DFT results

* 4H-silicon carbide [P6_3mc], cobalt in an interstitial position, 4H polytype, charge +1, 2 unpaired electrons, no free-carrier scattering, 1e20 defects/cm³, averaged over directions: PBEsol (partly with r2SCAN force constants) + T-matrix and Boltzmann transport (remark: the same calculation in r2SCAN missed its lab check on dopants that give free carriers; the defect's scattering is probably a little low; leaves out scattering by the defect's spin or reorientation) k_L (T = 300 K, boundary scattering length 20 nm) 24.2 W/mK, k_L (T = 300 K, boundary scattering length 100 nm) 50.9 W/mK, k_L (T = 300 K, boundary scattering length 1000 nm) 89.0 W/mK
* wurtzite gallium nitride, antimony-on-gallium substitution, charge +1, 1 unpaired electron, no free-carrier scattering, 1e20 defects/cm³, averaged over directions: r2SCAN + T-matrix and Boltzmann transport (remark: this method missed its lab check on dopants that give free carriers; the defect's scattering is probably a little low; leaves out scattering by the defect's spin or reorientation) k_L (T = 300 K, boundary scattering length 20 nm) 16.3 W/mK, k_L (T = 300 K, boundary scattering length 100 nm) 34.0 W/mK, k_L (T = 300 K, boundary scattering length 1000 nm) 51.5 W/mK
* bixbyite indium(III) oxide [Ia-3], boron-on-indium substitution, C2-symmetric In site, charge +2, B relaxed off the site, no free-carrier scattering, 1e20 defects/cm³: PBEsol (partly with r2SCAN force constants) + T-matrix and Boltzmann transport (remark: the same calculation in r2SCAN missed its lab check on dopants that give free carriers; the defect's scattering is probably a little low) κ_L (300 K, defect IFC perturbation only) 9.00 W/mK
* zincblende zinc selenide [F-43m], aluminum-on-zinc substitution, charge +1, no free-carrier scattering, 1e20 defects/cm³: PBEsol (partly with r2SCAN force constants) + T-matrix and Boltzmann transport (remark: the same calculation in r2SCAN missed its lab check on dopants that give free carriers; the defect's scattering is probably a little low) k_L (T = 300 K, boundary scattering length 20 nm) 3.52 W/mK, k_L (T = 300 K, boundary scattering length 100 nm) 6.96 W/mK, k_L (T = 300 K, boundary scattering length 1000 nm) 12.3 W/mK
* indium gallium zinc oxide [R3m], iridium-on-indium substitution, ordered model, neutral, 1e20 defects/cm³: PBEsol (partly with r2SCAN force constants) + T-matrix and Boltzmann transport (remark: the same calculation in r2SCAN missed its lab check; the real, disordered material conducts heat much less well) phonon thermal conductivity normal to the c-axis at 300 K 24.2 W/mK, lattice thermal conductivity along the c axis at 300 K 16.0 W/mK
* β-Si3N4 [P63/m], Al on Si's site, neutral, 1 unpaired electron, 1e20 defects/cm³, averaged over directions: HSE06 (partly with r2SCAN force constants) + T-matrix and Boltzmann transport (remark: the same calculation in r2SCAN missed its lab check; leaves out scattering by the defect's spin or reorientation; this method makes the pure crystal's conductivity far too high) κ_L (300 K, defect mass perturbation only) 204 W/mK, κ_L (300 K, defect IFC perturbation only) 121 W/mK
* beta-gallium(III) oxide, iridium-on-gallium substitution, octahedral Ga site, neutral, 1e20 defects/cm³, averaged over directions: HSE06 (partly with r2SCAN force constants) + T-matrix and Boltzmann transport (remark: the same calculation in r2SCAN missed its lab check) κ_L (300 K, defect mass perturbation only) 13.7 W/mK, κ_L (300 K, defect IFC perturbation only) 15.6 W/mK
* diamond cubic silicon [Fd-3m], boron in an interstitial position, charge -1, no free-carrier scattering, 1e20 defects/cm³: r2SCAN + T-matrix and Boltzmann transport (remark: this method missed its lab check on dopants that give free carriers; rough, as its electronic state depends on the k-points) k_L (T = 300 K, boundary scattering length 20 nm) 12.4 W/mK, k_L (T = 300 K, boundary scattering length 100 nm) 22.7 W/mK, k_L (T = 300 K, boundary scattering length 1000 nm) 35.5 W/mK
* rutile tin dioxide, gallium-on-tin substitution, charge +1, no free-carrier scattering, 1e20 defects/cm³, averaged over directions: r2SCAN + T-matrix and Boltzmann transport (remark: this method missed its lab check on dopants that give free carriers; the defect's scattering is probably a little low) κ_L (300 K, defect IFC perturbation only) 30.2 W/mK
* zincblende indium arsenide [F-43m], manganese-on-indium substitution, charge -1, 5 unpaired electrons, no free-carrier scattering, 1e20 defects/cm³: r2SCAN + T-matrix and Boltzmann transport (remark: this method missed its lab check on dopants that give free carriers; the defect's scattering is probably a little low; leaves out scattering by the defect's spin or reorientation; the change in the bonds probably reaches beyond the atoms calculated; the host's gap nearly or wholly closes in this functional) k_L (T = 300 K, boundary scattering length 20 nm) 2.98 W/mK, k_L (T = 300 K, boundary scattering length 100 nm) 6.21 W/mK, k_L (T = 300 K, boundary scattering length 1000 nm) 12.1 W/mK
* wurtzite InN [P63mc], W on In's site, charge +3, no free-carrier scattering, 1e20 defects/cm³, averaged over directions: PBEsol (partly with r2SCAN force constants) + T-matrix and Boltzmann transport (remark: the same calculation in r2SCAN missed its lab check on dopants that give free carriers; from a small supercell, whose images affect the defect strongly; the host's gap nearly or wholly closes in this functional) κ_L (300 K, defect mass perturbation only) 77.8 W/mK
* wurtzite beryllium oxide, phosphorus-on-beryllium substitution, charge +1, no free-carrier scattering, 1e20 defects/cm³, averaged over directions: HSE06 (partly with r2SCAN force constants) + T-matrix and Boltzmann transport (remark: the same calculation in r2SCAN missed its lab check on dopants that give free carriers; from a small supercell, whose images affect the defect strongly) κ_L (300 K, defect mass perturbation only) 236 W/mK
* MgO [Fm-3m], interstitial C, charge +4, no free-carrier scattering: HSE06 (partly with r2SCAN force constants) + T-matrix and Boltzmann transport (remark: the same calculation in r2SCAN missed its lab check on dopants that give free carriers; the defect's scattering is probably a little low) lattice thermal conductivity at 300 K for a defect concentration of 1 × 10¹⁷ cm⁻³ 54.8 W/mK, phononic thermal conductivity at 300 K with 1 × 10¹⁸ defects per cubic centimeter 54.4 W/mK, κ_L at 300 K with 1 × 10¹⁹ defects/cm³ 50.6 W/mK, 300 K lattice thermal conductivity at a defect density of 1E20 cm-3 33.3 W/mK, phononic thermal conductivity at 300 K with 1 × 10²¹ defects per cubic centimetre 13.4 W/mK
* cubic zinc telluride, carbon-on-zinc substitution, neutral: PBEsol (partly with r2SCAN force constants) + T-matrix and Boltzmann transport (remark: the same calculation in r2SCAN missed its lab check; from a small supercell, whose images affect the defect strongly) lattice thermal conductivity at 300 K for a defect concentration of 1 × 10¹⁷ cm⁻³ 21.6 W/mK, phononic thermal conductivity at 300 K with 1 × 10¹⁸ defects per cubic centimeter 21.3 W/mK, κ_L at 300 K with 1 × 10¹⁹ defects/cm³ 18.9 W/mK, 300 K lattice thermal conductivity at a defect density of 1E20 cm-3 11.0 W/mK, phononic thermal conductivity at 300 K with 1 × 10²¹ defects per cubic centimetre 3.90 W/mK
* diamond-cubic germanium [Fd-3m], phosphorus in an interstitial position, charge -1, no free-carrier scattering: r2SCAN + T-matrix and Boltzmann transport (remark: this method missed its lab check on dopants that give free carriers; rough, as its electronic state depends on the k-points; rough, as an atom is too loosely held to be harmonic; sensitive to a small gap between the defect's levels) lattice thermal conductivity at 300 K for a defect concentration of 1 × 10¹⁷ cm⁻³ 60.3 W/mK, phononic thermal conductivity at 300 K with 1 × 10¹⁸ defects per cubic centimeter 59.4 W/mK, κ_L at 300 K with 1 × 10¹⁹ defects/cm³ 53.2 W/mK, 300 K lattice thermal conductivity at a defect density of 1E20 cm-3 34.7 W/mK, phononic thermal conductivity at 300 K with 1 × 10²¹ defects per cubic centimetre 14.5 W/mK
* corundum (aluminum oxide), zirconium-on-aluminum substitution, neutral, 1 unpaired electron, 1e20 defects/cm³: HSE06 (partly with r2SCAN force constants) + T-matrix and Boltzmann transport (remark: the same calculation in r2SCAN missed its lab check; leaves out scattering by the defect's spin or reorientation) phonon thermal conductivity normal to the c-axis at 300 K 26.1 W/mK, lattice thermal conductivity along the c axis at 300 K 26.5 W/mK
* wurtzite zinc oxide [P6_3mc], barium-on-zinc substitution, neutral, 1e20 defects/cm³: HSE06 (partly with r2SCAN force constants) + T-matrix and Boltzmann transport (remark: the same calculation in r2SCAN missed its lab check; may not be converged in the phonon mesh) phonon thermal conductivity normal to the c-axis at 300 K 27.4 W/mK, lattice thermal conductivity along the c axis at 300 K 29.7 W/mK
* monoclinic zirconium dioxide [P2_1/c], hydrogen-on-oxygen substitution, threefold O site, charge -1, no free-carrier scattering, 1e20 defects/cm³, averaged over directions: r2SCAN + T-matrix and Boltzmann transport (remark: this method missed its lab check on dopants that give free carriers; the defect's scattering is probably a little low; the change in the bonds probably reaches beyond the atoms calculated; the host's anharmonic force constants fit less well than usual; sensitive to a small gap between the defect's levels) κ_L (300 K, defect IFC perturbation only) 9.01 W/mK
* monoclinic hafnia [P2_1/c], fluorine in an interstitial position, charge -1, no free-carrier scattering, 1e20 defects/cm³, axes a < b < c: HSE06 (partly with r2SCAN force constants) + T-matrix and Boltzmann transport (remark: the same calculation in r2SCAN missed its lab check on dopants that give free carriers; the defect's scattering is probably a little low; the host's anharmonic force constants fit less well than usual) κ_L along a at 300 K 10.9 W/mK, lattice thermal conductivity along the b axis at 300 K 11.6 W/mK, lattice thermal conductivity κ_L along c* at 300 K 9.35 W/mK
* cubic boron nitride, cobalt-on-boron substitution, neutral, 2 unpaired electrons, 1e20 defects/cm³: HSE06 (partly with r2SCAN force constants) + T-matrix and Boltzmann transport (remark: the same calculation in r2SCAN missed its lab check; leaves out scattering by the defect's spin or reorientation; rough, as its electronic state depends on the k-points; the force constants are rough) k_L (T = 300 K, boundary scattering length 20 nm) 53.6 W/mK, k_L (T = 300 K, boundary scattering length 100 nm) 116 W/mK, k_L (T = 300 K, boundary scattering length 1000 nm) 175 W/mK